DFT results

[r2SCAN meta-GGA] La6PdAg (I4/mmm): formation energy = -0.25 eV per atom
[r2SCAN meta-GGA] CsF3O2W (Imma, orthorhombic): formation energy = -2.81 eV per atom
[r2SCAN meta-GGA] Co2ScSi4 (Pnma, orthorhombic): formation energy = -0.56 eV per atom
[r2SCAN meta-GGA] F6MgRb2Zn (Fm-3m, cubic): formation energy = -3.18 eV per atom
[r2SCAN meta-GGA] CaCoGa2 (R-3m, rhombohedral): formation energy = -0.31 eV per atom
[r2SCAN meta-GGA] CsF6GaZn (Imma, orthorhombic): formation energy = -2.91 eV per atom
[r2SCAN+rVV10] S4ScTa (P2/m, monoclinic): formation energy = -1.53 eV per atom
[r2SCAN meta-GGA] K2OsO3 (P63/m): formation energy = -1.44 eV per atom
[r2SCAN+U] Ba2Cu2O6Rh (C2/m, monoclinic): formation energy = -1.63 eV per atom
[r2SCAN meta-GGA] In4Rh3 (R-3m, rhombohedral): formation energy = -0.49 eV per atom
[r2SCAN meta-GGA] B5Ba2HO10 (P2_1/c, monoclinic): formation energy = -2.73 eV per atom
[r2SCAN meta-GGA] La2ScPt2 (P4/mbm): formation energy = -1.02 eV per atom
[r2SCAN meta-GGA] B2LaPt6 (P6/mmm, hexagonal): formation energy = -0.76 eV per atom
[r2SCAN meta-GGA] CoN4Zr6 (Cmcm, orthorhombic): formation energy = -1.51 eV per atom
[r2SCAN+rVV10] Au2Cl3Cs6I (C2/m, monoclinic): formation energy = -1.51 eV per atom
[r2SCAN+rVV10] HPS2 (Pna2_1, orthorhombic): formation energy = -0.17 eV per atom